## monoclinic Y2O(CN2)2 in C2/c, for T = 600 K
r2SCAN results
phonon frequency below which 50% of the heat is carried: 70 cm⁻¹
phonon frequency below which 90% of the heat is carried: 215 cm⁻¹

## rhombohedral MoSiP3O11 in R-3c, for T = 300 K
r2SCAN+U results
phonon frequency below which 50% of the heat is carried: 46 cm⁻¹
phonon frequency below which 90% of the heat is carried: 136 cm⁻¹

## orthorhombic Zn2GaTaN4 in Pmn21, for T = 300 K
r2SCAN results
phonon frequency below which 50% of the heat is carried: 64 cm⁻¹
phonon frequency below which 90% of the heat is carried: 141 cm⁻¹

## monoclinic Ca2BiCrO6 in P21/m, for T = 600 K
r2SCAN+U results
phonon frequency below which 50% of the heat is carried: 61 cm⁻¹
phonon frequency below which 90% of the heat is carried: 275 cm⁻¹

## MgGaAlTeSe3 in P1, at 300 K
r2SCAN+rVV10 results
phonon frequency below which 50% of the heat is carried: 38 cm⁻¹
phonon frequency below which 90% of the heat is carried: 84 cm⁻¹

## tetragonal BaNb4O6 in P4/mmm, for T = 300 K
r2SCAN results
phonon frequency below which 50% of the heat is carried: 123 cm⁻¹
phonon frequency below which 90% of the heat is carried: 307 cm⁻¹

## Sc3In3ZrSe8 in R-3m, at 300 K
r2SCAN+rVV10 results
phonon frequency below which 50% of the heat is carried: 55 cm⁻¹
phonon frequency below which 90% of the heat is carried: 219 cm⁻¹

## hexagonal Ni3In in P63/mmc, for T = 600 K
r2SCAN results
phonon frequency below which 50% of the heat is carried: 72 cm⁻¹
phonon frequency below which 90% of the heat is carried: 191 cm⁻¹

## monoclinic LiLa2TaO6 in P21/c, for T = 300 K
r2SCAN results
phonon frequency below which 50% of the heat is carried: 48 cm⁻¹
phonon frequency below which 90% of the heat is carried: 239 cm⁻¹

## banalsite (Na2BaAl4Si4O16) in Iba2, for T = 600 K
r2SCAN results
phonon frequency below which 50% of the heat is carried: 54 cm⁻¹
phonon frequency below which 90% of the heat is carried: 379 cm⁻¹

## tetragonal Cu2Te2O5Br2 in P-4, for T = 600 K
r2SCAN results
phonon frequency below which 50% of the heat is carried: 27 cm⁻¹
phonon frequency below which 90% of the heat is carried: 212 cm⁻¹

## monoclinic As2Te5 in C2/m, for T = 300 K
r2SCAN+rVV10 results
phonon frequency below which 50% of the heat is carried: 37 cm⁻¹
phonon frequency below which 90% of the heat is carried: 124 cm⁻¹